clean Si(001)-2×1 with one As atom at the nearest top-layer site of the same type, not bonded to the site, reaction PH3(g) → PH2* + H* (dissociative adsorption) at the two atoms of one dimer (bare Si and bare Si), 2.36 nm² cell by rev-vdW-DF2//r²SCAN+rVV10 (remark: r2SCAN+rVV10 missed its lab check on barriers; the adsorbed state is at another site) -> transition-state energy relative to the adsorbed state 0.73 eV
amorphous Ta2O5 film surface with an areal OH density of 4.7/nm², reaction C4H10O3P* + H2 → BuPO3H2 + H* at a full inhibitor layer of butylphosphonic acid (bound by BuPO3H2 + OH* → PC4H10O3* + H2O; 4.7 per nm²), 1.27 nm² cell by optB88-vdW//r²SCAN+rVV10 (remark: r2SCAN+rVV10 missed its lab check on layers' densities and losses; one patch of a glass that a learned potential made; the reference surface relaxed to a lower form; the slab has a lower form) -> ΔE‡ (from the adsorbed state) 0.90 eV, ETS − E(separated reactants) 0.70 eV, ΔEr for forming the adsorbed products from the non-interacting reactants 0.66 eV, net reaction energy with reactants and products at infinite separation 2.78 eV, by-product desorption energy 2.12 eV
W (110), bare, reaction AcOH → C2H3O2* + H* (by C-H scission; AcOH = acetic acid), 1.13 nm² cell by rev-vdW-DF2//r²SCAN+rVV10 (remark: r2SCAN+rVV10 missed its lab check on barriers; the adsorbed molecule has a nearly broken bond) -> ΔE‡ (from the adsorbed state) 0.86 eV
α-cristobalite SiO2(101) at a single-silanol coverage of 4.9 groups/nm², etch step (*O)3Si(OCH3) + HCl(g) → (*O)2SiCl(OCH3) + *OH (HCl breaking the Si-O back bond), 1.63 nm² cell by RPBE//r²SCAN+rVV10 (remark: r2SCAN+rVV10 missed its lab check on barriers) -> intrinsic activation barrier (referenced to the adsorbed reactants) 1.69 eV, relative TS energy (separated reactants = 0) 1.58 eV, back-reaction barrier 0.33 eV
amorphous HfO2 with 6.7 OH per nm², reaction AlMe3 → AlMe2* + Me* (AlMe3 = trimethylaluminium), 1.19 nm² cell by HSE06-D3(BJ)//r²SCAN+rVV10 (remark: r2SCAN+rVV10 missed its lab check on barriers; one patch of a glass that a learned potential made) -> ΔE‡ (from the adsorbed state) 0.70 eV, ETS − E(separated reactants) -1.14 eV
otherwise H-covered Si(001)-2×1, strained by +1.5% in its plane, reaction Cl* + H* → HCl(g) (recombinative desorption) at the two atoms of one dimer (Si-Cl and Si-H), 2.44 nm² cell by rev-vdW-DF2//r²SCAN+rVV10 (remark: r2SCAN+rVV10 missed its lab check on barriers; a bare dimer is flat rather than buckled in some state; no saddle was found; on this stretched face a flat dimer may be lower) -> activation energy 2.81 eV
a-Si2N2O with mixed termination (1.7 NH2 + 3.4 OH + 3.4 NH per nm²), reaction O-H* + Ge2H6 → O-GeH2(GeH3)* + H2, 1.18 nm² cell by optB88-vdW//r²SCAN+rVV10 (remark: r2SCAN+rVV10 missed its lab check on barriers; its edge-sharing tetrahedra may be unusually reactive; one patch of a glass that a learned potential made; the slab has a lower form) -> ΔE‡ (from the adsorbed state) 1.65 eV, ETS − E(separated reactants) 1.08 eV
β-Si3N4(0001) with 6.0 OH and 6.0 NH per nm², carrying the product of Ru(dmbd)(CO)3 → Ru(dmbd)(CO)2* + CO, reaction Ru(dmbd)(CO)2* + H2 → Ru(dmbd)(CO)2(H2) (which leaves the surface), 1.50 nm² cell by ωB97M-V//r²SCAN+rVV10 (remark: not checked against measurements; the saddle may be that of another motion; the slab has a lower form) -> ΔE‡ (from the adsorbed state) 0.48 eV, ETS − E(separated reactants) 0.38 eV
amorphous WO3 slab with a surface OH density of 4.1 per nm², modeling the native oxide on tungsten, reaction OH* + BuPO3H2 → O2P(OH)Bu* + H2O (BuPO3H2 = butylphosphonic acid), 1.46 nm² cell by ωB97M-V//r²SCAN+rVV10 (remark: r2SCAN+rVV10 missed its lab check on barriers; from a constrained structure, not a true saddle; one patch of a glass that a learned potential made) -> ΔE‡ (from the adsorbed state) 1.05 eV, ETS − E(separated reactants) -0.51 eV
fluorinated anatase TiO2(001), with 4.7 terminal F per nm², etch step HF(g) → F (on 1 Ti) + H (on 1 O) (HF splitting its H-F bond, starting over Ti and O), 1.28 nm² cell by rev-vdW-DF2//r²SCAN+rVV10 (remark: not checked against measurements) -> ΔE‡ relative to the adsorbed state 0.06 eV, transition-state energy vs. reactants at infinite separation -0.17 eV, transition-state energy relative to the final state, ETS − EFS 0.48 eV, highest overall barrier between any state and a later state on the energy profile 0.06 eV
4H-SiC(000-1) (rest of the surface covered with H), reaction SiH3* + H* → SiH2* + H2(g) (elimination from an adsorbed fragment; the group's H leaves with the other site's H) at two neighbouring top atoms (C-SiH3 and C-H), 0.98 nm² cell by HSE06-D3(BJ)//r²SCAN+rVV10 (remark: not checked against measurements) -> activation energy 3.75 eV, activation barrier for the reverse reaction, starting from the adsorbed products 1.80 eV
clean Si(001)-2×1, strained by +3.0% in its plane, reaction P (adatom) + Si (top layer) → P (top layer) + Si (adatom) (an adatom's exchange into the top layer), 2.51 nm² cell by RPBE//r²SCAN+rVV10 (remark: not checked against measurements; a bare dimer is flat rather than buckled in some state; a structure isn't fully relaxed; its electronic state is in doubt; on this stretched face a flat dimer may be lower) -> activation energy 1.05 eV, reverse barrier height Eb,rev 1.23 eV
amorphous-phase Al2SiO5, reaction Al-O + HF → Al-F + H-O of one molecule with one Al-O bond, at one 1.72 Å bond picked for a low transition state, with the attacked Al bonded to 4 O, and the leaving O to 1 Si and 1 Al at an angle of 121° to the bond by PBE0-D3(BJ) on r²SCAN+rVV10 geometries (remark: barely checked against measurements; a learned potential made the glass; probably about 0.2 eV too low, to judge by coupled cluster on molecules; the search is unsure in glasses with a metal; next to no barrier is left with zero-point energy; the attacked bond doesn't fully break) -> ΔE‡ relative to the molecule's lowest minimum beside the bond 0.03 eV
bare Cu(111), reaction SiH3(nBu) → C4H11Si* + H* (by C-H scission; SiH3(nBu) = butylsilane), 0.88 nm² cell by r²SCAN+rVV10 (remark: this method missed its lab check on barriers) -> ΔE‡ (from the adsorbed state) 1.20 eV, ETS − E(separated reactants) 0.22 eV
clean Ge(100)-p(2×2) with buckled dimers, reaction Hf(NMe2)3* → Hf(NMe2)2* + NMe2* (further dissociation; following Hf(NMe2)4 → Hf(NMe2)3* + NMe2*; the grafted Hf is bonded to three Ge of the surface), 1.28 nm² cell by RPBE//r²SCAN+rVV10 (remark: not checked against measurements) -> activation barrier relative to an intermediate 2.36 eV, reverse barrier height Eb,rev 0.10 eV
H-covered AlN(000-1) surface, reaction Mg(C5H5)2(g) + H* → MgC5H5* + C5H6(g) (exchange with a surface group; the molecule's C atom bonds to the surface group's H atom, and the rest of the molecule stays on the surface) at a surface N atom, H on three top atoms in four, 1.00 nm² cell by RPBE//r²SCAN+rVV10 (remark: not checked against measurements; crowded by its periodic images) -> activation barrier relative to an intermediate 1.33 eV, saddle-point energy relative to the separated reactants 1.85 eV, backward barrier from an intermediate 0.27 eV
bare cubic TaN(100), distorted, reaction Mo(CO)6 → Mo(CO)5* + CO*, 1.54 nm² cell by RPBE//r²SCAN+rVV10 (remark: r2SCAN+rVV10 missed its lab check on barriers; a structure isn't fully relaxed; its electronic state is in doubt; the ideal slab's distortion is peculiar to this cell; the saddle may be that of another motion) -> ΔE‡ (from the adsorbed state) 0.25 eV, ETS − E(separated reactants) -0.03 eV
(2×2) oxygen-covered Ru(0001) surface at 1/4 monolayer coverage in hcp sites, reaction Hf(NMe2)4 → Hf(NMe2)3* + NMe2* (dissociative adsorption), 1.01 nm² cell by rev-vdW-DF2//r²SCAN+rVV10 (remark: r2SCAN+rVV10 missed its lab check on barriers; crowded by its periodic images) -> transition-state energy relative to the adsorbed state 0.17 eV, saddle-point energy relative to the separated reactants -2.47 eV, reverse barrier height Eb,rev 0.04 eV, energetic span δE, max(Ej − Ei) with state j after state i 0.17 eV
TiN(100) (clean surface), reaction [C6H6N]* + Mo(PhEt)2 → [C6H6N]Mo(PhEt)* + PhEt (Mo(PhEt)2 = bis(ethylbenzene)molybdenum) at a full inhibitor layer of aniline (bound by aniline → C6H6N* + ½ H2; 4.5 per nm²), 1.78 nm² cell by r²SCAN+rVV10 (remark: not checked against measurements; from a constrained structure, not a true saddle) -> ΔE‡ (from the adsorbed state) 6.26 eV
H-covered Ge(001)-2×1, with its top layer of Si, reaction H* + H* → H2(g) (recombinative desorption) at the two atoms of one dimer (Si-H and Si-H), 2.56 nm² cell by HSE06-D3(BJ)//r²SCAN+rVV10 (remark: r2SCAN+rVV10 missed its lab check on barriers) -> activation energy 2.60 eV, Ea,rev (from adsorbed products) 0.55 eV
hydroxyl-terminated α-Al2O3(0001) with 15.3 bridging OH groups per nm², etch step *Al + *OH + HF(g) + NH3(g) → *Al-F + H2O(g) + NH3(g) (HF turning OH into H2O, with NH3 as the proton's relay), 1.37 nm² cell by HSE06-D3(BJ)//r²SCAN+rVV10 (remark: not checked against measurements; a lower path may exist; a surface atom is also pulled from its site) -> ΔE‡ relative to the adsorbed state 1.75 eV, transition-state energy vs. reactants at infinite separation 0.49 eV, backward barrier from an intermediate 0.42 eV
clean GaAs(001)-(2×4)β2, reaction AsH2C(CH3)3(g) → AsHC(CH3)3* + H* (dissociative adsorption; AsHC(CH3)3 goes to the Ga atom and H to the As atom) at a threefold atom at the trench's edge and the dimer atom that it bears (bare Ga and bare As), 2.55 nm² cell by r²SCAN+rVV10 (remark: this method missed its lab check on barriers) -> transition-state energy relative to the adsorbed state 1.08 eV, saddle-point energy relative to the separated reactants -0.08 eV, reverse barrier height Eb,rev 0.82 eV
Pt (111), bare, reaction MoCp2H2 → MoH2(C5H5)* + C5H5* (MoCp2H2 = bis(cyclopentadienyl)dihydridomolybdenum), 1.07 nm² cell by r²SCAN+rVV10 (remark: this method missed its lab check on barriers; a higher saddle may lie on the way; its electronic state is in doubt; the adsorbed molecule has a nearly broken bond; the path was followed in a higher electronic state) -> ΔE‡ (from the adsorbed state) 0.43 eV
Cu2O(100) with 5.6 bridging OH per nm² (a model of copper's native oxide), carrying the product of Mo(CO)6 → Mo(CO)5* + CO, reaction Mo(CO)5* + H2 → Mo(CO)4(H2)* + CO, 1.43 nm² cell by rev-vdW-DF2//r²SCAN+rVV10 (remark: not checked against measurements; a lower path may exist; the ligand could probably leave far faster unaided) -> ΔE‡ (from the adsorbed state) 1.23 eV, ETS − E(separated reactants) 1.15 eV
MgCl2(10-14) slab, ligand transfer Cl* + HCOOH → HCOO* + HCl, which hands HCOO to a top Mg atom (originally bonded to 5 Cl), 1.56 nm² cell by rev-vdW-DF2//r²SCAN+rVV10 (remark: r2SCAN+rVV10 missed its lab check on barriers; a lower path may exist) -> ΔE‡ relative to the adsorbed state 0.72 eV, transition-state energy vs. reactants at infinite separation -0.24 eV, reverse activation barrier relative to the adsorbed products 0.03 eV, max_(i<j) (Ej − Ei) along the reaction path, including desorption 0.99 eV
hydroxylated monoclinic ZrO2(-111), with 4.5 bridging OH per nm², reaction (O)2Zr(C5H5)(NMe2)* + H2O → (O)2Zr(C5H5)(OH)* + HNMe2 (co-reactant's ligand exchange; following O-H* + ZrCp(NMe2)3 → O-Zr(C5H5)(NMe2)2* + HNMe2 and then O-H* + O-Zr(C5H5)(NMe2)2* → (O)2Zr(C5H5)(NMe2)* + HNMe2; the grafted Zr is bonded to three O of the surface), 1.33 nm² cell by rev-vdW-DF2//r²SCAN+rVV10 (remark: r2SCAN+rVV10 missed its lab check on barriers) -> transition-state energy relative to the adsorbed state 0.77 eV, saddle-point energy relative to the separated reactants -0.23 eV, Ea,rev (from adsorbed products) 1.32 eV, ΔE‡_overall, largest rise from any state to a subsequent one, desorption step included 1.17 eV